DFT results

V3GaB5 [P-6m2] by PBE => volume 9.3 Å³/atom